Q: What does PBEsol on HSE06 geometries give for the Zn_{Al}–H_{i} pair in alpha-aluminum(III) oxide in No. 167 (charge +2, spin 1, about C1 symmetry, nucleus: O with 4 Al at 1.88 to 2.03 Å, 4.46 Å from the atom with the most spin)?
A: The ¹⁷O hyperfine coupling (Axx + Ayy + Azz)/3 is -7.84 MHz, the anisotropic ¹⁷O hyperfine coupling constant b (A∥ = a + 2b) is -15.5 MHz, the ¹⁷O quadrupole coupling constant is -1.49 MHz and the local spin population from Voronoi analysis is 0.192 electrons.

Q: What does HSE06 give for the N_{O}–Sc_{Hf} pair in ferroelectric orthorhombic hafnium(IV) oxide (charge +3, spin 1/2, on the O site with 3 Hf at a mean 2.10 Å, about C1 symmetry, nucleus: O with 4 Hf at 2.11 to 2.34 Å, 3.61 Å from the atom with the most spin) (remark: the electron may be partly the host's own)?
A: The ¹⁷O hyperfine coupling (Axx + Ayy + Azz)/3 is -3.22 MHz, the anisotropic ¹⁷O hyperfine coupling constant b (A∥ = a + 2b) is -1.59 MHz, the ¹⁷O quadrupole coupling constant is 0.93 MHz, the η is 0.57, the local spin population from Voronoi analysis is 0.009 electrons and the p contribution to the site's PAW-sphere spin magnetisation is 0.007 electrons.